Simulation summary

WI2* → WI* + I* on W(110) | rev-vdW-DF2 (remark: the path may not begin at the reactant's pose) | breaking W-I bond distance at the TS: 3.12 Å | rigid-slab imaginary frequency at the first-order saddle point, given as a positive number: 34 1/cm | net adsorbate charge at the transition state from Bader analysis: -0.69 e | change in forward activation energy on including zero-point energy: 0.00 eV